HSE06 run on H interstitial in a TiN(001)/amorphous ZrO2/TiN(001) stack, 1.8 Å from the outermost atomic plane of the electrode at interface 1, 8.6×10¹³ cm⁻² (remark: one site in one model; the oxide holds a little charge at the Fermi level; only its sign was checked against measurements) finished: change in n-type Schottky barrier height, ΔSBH_n (positive with rising EWF) = -0.14 eV